First-principles data

We ran DFT (r2SCAN) on a (021)-oriented surface of Ca3Pd (#62) and found that its surface energy per unit area is 0.61 J/m^2.

When Zn4PdO5 (#131) is calculated with DFT (r2SCAN), the atomic volume is 12.0 Å^3/atom.